| formula | case | functional | remark | harmonic wavenumber [cm-1] |
|---|---|---|---|---|
| α-cristobalite SiO2(101) slab bearing 4.9 single silanols (≡Si-OH) per square nanometer of surface | band of the bend of OH bonded to Si (mixed with the Si-O stretch of OH bonded to Si; motion of the slab's own bonds; the higher in wavenumber of 2 such; one mode per cell) at the reacting site after the step Mg-O-H* + HfCl4 → Mg-O-HfCl3* + HCl (earlier: MgCp2 binds at O-H and loses Cp as CpH, then H2O replaces the grafted group's Cp with OH, releasing CpH), simulation cell of 1.6 nm² | rev-vdW-DF2 | such values missed their lab check in r2SCAN+rVV10; the product may have lower forms | 949 |